DFT results

Formula & Space group & Method & Result \\
\hline
Ba1 Pt1 Si1 Sn2 & I4mm, no. 107 & r²SCAN & unscreened plasma energy of free electrons 4.14 eV; least unscreened plasma energy over polarisations 3.93 eV; lowest plasmon 12.62 eV; sunlight absorbed by an opaque piece 43 %; daylight through a 10 nm film 21 %; width of hyperbolic range 0.00 eV \\
Ag2 La1 Pd5 & I4/mmm, no. 139 & r²SCAN & unscreened plasma energy of free electrons 3.76 eV; least unscreened plasma energy over polarisations 3.67 eV; lowest plasmon 8.90 eV; plasmonic quality −ε1/ε2 at 633 nm 0.04; sunlight absorbed by an opaque piece 44 %; daylight through a 10 nm film 23 % \\
Al1 Au1 Pd1 Ti1 & F-43m, no. 216 & r²SCAN & unscreened plasma energy of free electrons 4.49 eV; lowest plasmon 13.07 eV; sunlight absorbed by an opaque piece 48 %; daylight through a 10 nm film 33 %; mean interband ε2 from 800 to 2500 nm 27 \\
ordered SrMg0.5Zn1.5Pt2 & P-4m2, no. 115 & r²SCAN & unscreened plasma energy of free electrons 4.06 eV; least unscreened plasma energy over polarisations 3.62 eV; plasmonic quality −ε1/ε2 at 633 nm 0.35; sunlight absorbed by an opaque piece 38 %; daylight through a 10 nm film 30 %; width of hyperbolic range 0.00 eV \\
Y2Ni4GeP3 & P4mm & r²SCAN & unscreened plasma energy of free electrons 4.28 eV; least unscreened plasma energy over polarisations 4.10 eV; lowest plasmon 17.83 eV; sunlight absorbed by an opaque piece 48 %; daylight through a 10 nm film 32 %; width of hyperbolic range 0.00 eV \\
SrFe4Al8 & I4/mmm & r²SCAN & unscreened plasma energy of free electrons 3.94 eV; least unscreened plasma energy over polarisations 3.41 eV; lowest plasmon 16.09 eV; sunlight absorbed by an opaque piece 44 %; daylight through a 10 nm film 27 %; width of hyperbolic range 0.00 eV \\
LiScMgPt & F-43m & r²SCAN & unscreened plasma energy of free electrons 3.83 eV; lowest plasmon 12.17 eV; sunlight absorbed by an opaque piece 48 %; daylight through a 10 nm film 26 %; mean interband ε2 from 800 to 2500 nm 24 \\
ScCoIrSi2 & I-4m2 & r²SCAN & unscreened plasma energy of free electrons 4.28 eV; least unscreened plasma energy over polarisations 3.70 eV; lowest plasmon 18.80 eV; plasmonic quality −ε1/ε2 at 633 nm 0.21; sunlight absorbed by an opaque piece 45 %; daylight through a 10 nm film 35 % \\
Bi3 Ge1 Pt2 & Pm, no. 6 & r2SCAN+rVV10 & unscreened plasma energy of free electrons 4.49 eV; least unscreened plasma energy over polarisations 3.55 eV; lowest plasmon 16.26 eV; sunlight absorbed by an opaque piece 38 %; daylight through a 10 nm film 15 %; width of hyperbolic range 0.00 eV \\
MnAgZn4 & P4/mmm & r²SCAN & unscreened plasma energy of free electrons 6.53 eV; least unscreened plasma energy over polarisations 6.20 eV; lowest plasmon 12.07 eV; plasmonic quality −ε1/ε2 at 633 nm 0.44; sunlight absorbed by an opaque piece 28 %; daylight through a 10 nm film 19 % \\
LaAg2Al5 & Immm & r²SCAN & unscreened plasma energy of free electrons 4.38 eV; least unscreened plasma energy over polarisations 3.61 eV; lowest plasmon 13.17 eV; sunlight absorbed by an opaque piece 37 %; daylight through a 10 nm film 13 %; width of hyperbolic range 0.00 eV \\
Cu1 Pd1 Pt1 Sb1 & F-43m, no. 216 & r²SCAN & unscreened plasma energy of free electrons 6.35 eV; lowest plasmon 12.41 eV; sunlight absorbed by an opaque piece 36 %; daylight through a 10 nm film 29 %; mean interband ε2 from 800 to 2500 nm 31 \\
Ag1 Ga6 Mg5 & Immm, no. 71 & r²SCAN & unscreened plasma energy of free electrons 8.63 eV; least unscreened plasma energy over polarisations 8.33 eV; lowest plasmon 13.27 eV; plasmonic quality −ε1/ε2 at 633 nm 0.84; sunlight absorbed by an opaque piece 17 %; daylight through a 10 nm film 16 % \\
B2 Mg1 Rh3 & P6/mmm, no. 191 & r²SCAN & unscreened plasma energy of free electrons 4.43 eV; least unscreened plasma energy over polarisations 4.12 eV; lowest plasmon 7.27 eV; plasmonic quality −ε1/ε2 at 633 nm 0.04; sunlight absorbed by an opaque piece 47 %; daylight through a 10 nm film 29 % \\
Co2CrGa & P4/mmm & r²SCAN & unscreened plasma energy of free electrons 3.67 eV; least unscreened plasma energy over polarisations 3.61 eV; lowest plasmon 16.22 eV; sunlight absorbed by an opaque piece 45 %; daylight through a 10 nm film 15 %; width of hyperbolic range 0.00 eV \\
Nb1 Pd1 Pt1 Rh1 & I-4m2, no. 119 & r²SCAN & unscreened plasma energy of free electrons 4.72 eV; least unscreened plasma energy over polarisations 4.66 eV; lowest plasmon 23.35 eV; sunlight absorbed by an opaque piece 40 %; daylight through a 10 nm film 14 %; width of hyperbolic range 0.00 eV \\
La1 Os2 Si2 & I4/mmm, no. 139 & r²SCAN & unscreened plasma energy of free electrons 4.24 eV; least unscreened plasma energy over polarisations 3.47 eV; lowest plasmon 16.52 eV; sunlight absorbed by an opaque piece 52 %; daylight through a 10 nm film 38 %; width of hyperbolic range 0.00 eV \\
Y2RuAuC & P4/mmm & r²SCAN & unscreened plasma energy of free electrons 4.86 eV; least unscreened plasma energy over polarisations 4.00 eV; lowest plasmon 8.02 eV; plasmonic quality −ε1/ε2 at 633 nm 0.09; sunlight absorbed by an opaque piece 45 %; daylight through a 10 nm film 34 % \\
Au1 Pd1 Sr1 & C2/m, no. 12 & r²SCAN & unscreened plasma energy of free electrons 4.22 eV; least unscreened plasma energy over polarisations 3.00 eV; sunlight absorbed by an opaque piece 50 %; daylight through a 10 nm film 33 %; width of hyperbolic range 0.00 eV; mean interband ε2 from 800 to 2500 nm 14 \\
Hf3FeRu4 & P4/mmm & r²SCAN & unscreened plasma energy of free electrons 4.43 eV; least unscreened plasma energy over polarisations 4.20 eV; lowest plasmon 15.32 eV; sunlight absorbed by an opaque piece 46 %; daylight through a 10 nm film 17 %; width of hyperbolic range 0.00 eV \\
B1 Cu1 Pt6 Y2 & R-3m, no. 166 & r²SCAN & unscreened plasma energy of free electrons 3.67 eV; least unscreened plasma energy over polarisations 3.23 eV; sunlight absorbed by an opaque piece 43 %; daylight through a 10 nm film 20 %; width of hyperbolic range 0.00 eV; mean interband ε2 from 800 to 2500 nm 33 \\
Rh4ZnSi2 & P4/mmm & r²SCAN & unscreened plasma energy of free electrons 6.23 eV; lowest plasmon 20.90 eV; plasmonic quality −ε1/ε2 at 633 nm 0.10; sunlight absorbed by an opaque piece 41 %; daylight through a 10 nm film 29 %; width of hyperbolic range 0.00 eV \\
Au1 Cu1 La2 & Pmn21, no. 31 & r²SCAN & unscreened plasma energy of free electrons 2.50 eV; least unscreened plasma energy over polarisations 2.21 eV; lowest plasmon 4.49 eV; width of clear window above plasmon 0.00 eV; plasmonic quality −ε1/ε2 at 633 nm 0.64; sunlight absorbed by an opaque piece 38 % \\
Ni3 Ti1 Zn2 & P4/mmm, no. 123 & r²SCAN & unscreened plasma energy of free electrons 4.57 eV; least unscreened plasma energy over polarisations 4.34 eV; lowest plasmon 13.20 eV; plasmonic quality −ε1/ε2 at 633 nm 0.32; sunlight absorbed by an opaque piece 39 %; daylight through a 10 nm film 28 % \\
Nb1 Rh1 V2 & P42/mmc, no. 131 & r²SCAN & unscreened plasma energy of free electrons 3.65 eV; least unscreened plasma energy over polarisations 3.54 eV; lowest plasmon 10.54 eV; plasmonic quality −ε1/ε2 at 633 nm 0.25; sunlight absorbed by an opaque piece 32 %; daylight through a 10 nm film 11 % \\
Al2 Ir3 Nb1 & P4/mmm, no. 123 & r²SCAN & unscreened plasma energy of free electrons 6.20 eV; least unscreened plasma energy over polarisations 6.11 eV; sunlight absorbed by an opaque piece 45 %; daylight through a 10 nm film 21 %; width of hyperbolic range 0.00 eV; mean interband ε2 from 800 to 2500 nm 8.2 \\
Al7 Cu1 Y2 & P4mm, no. 99 & r²SCAN & unscreened plasma energy of free electrons 3.50 eV; least unscreened plasma energy over polarisations 3.31 eV; lowest plasmon 14.45 eV; plasmonic quality −ε1/ε2 at 633 nm 0.06; sunlight absorbed by an opaque piece 37 %; daylight through a 10 nm film 15 % \\
Hg2 In1 Li2 & P4/mbm, no. 127 & r²SCAN & unscreened plasma energy of free electrons 6.53 eV; lowest plasmon 9.95 eV; plasmonic quality −ε1/ε2 at 633 nm 1.7; sunlight absorbed by an opaque piece 19 %; daylight through a 10 nm film 27 %; width of hyperbolic range 0.00 eV \\
ordered V2In0.5Ga0.5C & P-6m2, no. 187 & r²SCAN & unscreened plasma energy of free electrons 3.62 eV; least unscreened plasma energy over polarisations 2.49 eV; lowest plasmon 13.22 eV; sunlight absorbed by an opaque piece 47 %; daylight through a 10 nm film 19 %; width of hyperbolic range 0.00 eV \\
Ba1 Mg6 Zn6 & Immm, no. 71 & r²SCAN & unscreened plasma energy of free electrons 4.65 eV; least unscreened plasma energy over polarisations 3.77 eV; lowest plasmon 11.09 eV; plasmonic quality −ε1/ε2 at 633 nm 1.1; sunlight absorbed by an opaque piece 22 %; daylight through a 10 nm film 17 % \\
Cu2 Pt7 & P-31m, no. 162 & r²SCAN & unscreened plasma energy of free electrons 6.08 eV; least unscreened plasma energy over polarisations 5.56 eV; plasmonic quality −ε1/ε2 at 633 nm 0.92; sunlight absorbed by an opaque piece 23 %; daylight through a 10 nm film 21 %; width of hyperbolic range 0.00 eV \\
ScPt2Cu & P4/mmm & r²SCAN & unscreened plasma energy of free electrons 3.36 eV; least unscreened plasma energy over polarisations 3.16 eV; lowest plasmon 12.94 eV; plasmonic quality −ε1/ε2 at 633 nm 0.03; sunlight absorbed by an opaque piece 41 %; daylight through a 10 nm film 13 % \\